Crystal & System & Method & Remark & Core-level In 3d binding-energy shift (relative to its element's mean in the defect-free film) [eV] \\
\hline
amorphous In2O3 & In atom (with a share of the trapped electrons; neighbours O at 2.12, 2.17 and 2.19 Å; nearest metal In at 3.19 Å; 2.94 Å from the defect) at interstitial H (charge -1; as a hydroxyl; nearest metals In at 2.6 Å, In at 2.7 Å, In at 2.7 Å, In at 2.9 Å and In at 3.5 Å) & r2SCAN ΔSCF & not checked against measurements; a learned potential made the glass; it may ionize in a larger cell; metals trap two of the electrons, and in HSE06 such forms are almost never as stable as charge +1; includes a lasting rearrangement of the glass; without the cell's charged background, about 0.2 eV higher per unit of positive charge & -0.58 \\
amorphous indium zinc oxide with an atomic In:Zn ratio of 5:1 & In atom (neighbours O at 2.09, 2.15, 2.15, 2.19, 2.20 and 2.22 Å; nearest metal In at 3.07 Å; 2.77 Å from the defect) at interstitial H (charge +1; as a hydroxyl; nearest metals In at 2.6 Å, In at 2.6 Å, In at 2.6 Å, In at 2.8 Å and Zn at 2.8 Å) & r2SCAN ΔSCF & not checked against measurements; a learned potential made the glass; includes a lasting rearrangement of the glass; without the cell's charged background, about 0.2 eV higher per unit of positive charge & -0.36 \\
amorphous indium gallium oxide with an atomic In:Ga ratio of 2:1 & In atom (neighbours O at 2.09, 2.09, 2.28, 2.31 and 2.40 Å; H at 1.89 Å; nearest metal Ga at 2.99 Å; 1.89 Å from the defect) at interstitial H (charge -1; as H on metal; nearest metals In at 1.9 Å, In at 2.0 Å, In at 2.3 Å, Ga at 3.2 Å and In at 3.3 Å) & HSE06 ΔSCF on r2SCAN geometries & not checked against measurements; a learned potential made the glass; usually not the lowest form at this charge; without the cell's charged background, about 0.2 eV higher per unit of positive charge & -0.02 \\
amorphous mixed oxide of indium, gallium and zinc in the atomic proportions 3:2:1 & In atom (neighbours O at 2.06, 2.13, 2.25 and 2.54 Å; H at 1.71 Å; nearest metal Zn at 3.05 Å; 1.71 Å from the defect) at an O vacancy with one H 2.8 Å away (charge -1; as H on metal; the missing O was bonded to 4 In; the metals nearest to the vacant site are In at 1.7 Å, In at 2.0 Å, In at 2.2 Å, In at 2.4 Å and Ga at 3.4 Å) & r2SCAN ΔSCF & not checked against measurements; a learned potential made the glass; it may ionize in a larger cell; metals trap two of the electrons, and in HSE06 such forms are almost never as stable as charge +1; without the cell's charged background, about 0.2 eV higher per unit of positive charge & -0.16 \\
amorphous indium gallium oxide with an atomic In:Ga ratio of 3:1 & In atom (neighbours O at 2.07, 2.11, 2.14 and 2.34 Å; H at 1.73 Å; nearest metal In at 3.45 Å; 1.73 Å from the defect) at interstitial H (charge -1; as H on metal; nearest metals In at 1.7 Å, In at 2.0 Å, In at 3.0 Å, In at 3.3 Å and In at 3.4 Å) & r2SCAN ΔSCF & not checked against measurements; a learned potential made the glass; usually not the lowest form at this charge; without the cell's charged background, about 0.2 eV higher per unit of positive charge & -0.18 \\
amorphous indium gallium oxide with an atomic In:Ga ratio of 1:1 & In atom (neighbours O at 2.00, 2.03, 2.06 and 2.09 Å; nearest metal Ga at 3.23 Å; 2.26 Å from the defect) at an O vacancy (charge +2; the missing O was bonded to 3 In and 1 Ga; nearest metals In at 2.3 Å, Ga at 2.4 Å, In at 2.6 Å, In at 2.8 Å and In at 3.8 Å) & HSE06 ΔSCF on r2SCAN geometries & not checked against measurements; a learned potential made the glass; without the cell's charged background, about 0.2 eV higher per unit of positive charge & 0.63 \\
amorphous mixed oxide of indium, gallium and zinc in the atomic proportions 2:1:1 & In atom (with a share of the trapped electrons; neighbours O at 2.15, 2.22, 2.30, 2.41 and 2.50 Å; nearest metal Ga at 2.80 Å; 1.76 Å from the defect) at an O vacancy holding one H (charge -1; as H on metal; the missing O was bonded to 1 In, 1 Ga and 1 Zn; nearest metals Ga at 1.5 Å, In at 1.8 Å, Zn at 2.1 Å, In at 3.6 Å and In at 3.6 Å) & LAK ΔSCF on r2SCAN geometries & not checked against measurements; a learned potential made the glass; it may ionize in a larger cell; metals trap two of the electrons, and in HSE06 such forms are almost never as stable as charge +1; without the cell's charged background, about 0.2 eV higher per unit of positive charge & -0.74 \\
amorphous indium zinc oxide with an atomic In:Zn ratio of 1:1 & In atom (with a share of the trapped electrons; neighbours O at 2.13, 2.17, 2.19 and 2.45 Å; nearest metal Zn at 2.73 Å; 1.84 Å from the defect) at an O vacancy (charge 0; the missing O was bonded to 2 In and 2 Zn; nearest metals Zn at 1.7 Å, In at 1.8 Å, In at 2.1 Å, Zn at 2.3 Å and Zn at 3.0 Å) & r2SCAN ΔSCF & not checked against measurements; a learned potential made the glass & -0.44 \\